DFT results

zinc-blende gallium arsenide (F-43m), substitutional Pt impurity at the Ga site (PtGa), charge +1, spin 1, about Cs symmetry, nucleus: As with 4 Ga at 2.45 to 2.46 Å, 6.18 Å from the atom with the most spin by HSE (remark: the ground state is unsure; sensitive to the k-mesh; the isotropic part lacks core polarization; in a test radical the isotropic part was over 25% off the all-electron value) => isotropic part of the ⁷⁵As hyperfine interaction 19.9 MHz, axial hyperfine interaction parameter b for ⁷⁵As (where A∥ = a + 2b) 4.40 MHz